First-principles data

Ba2PbF6 (Immm), +0.8% biaxial strain in the (010) plane / MS-B86bl / cell volume per atom: 19.9 Å³/atom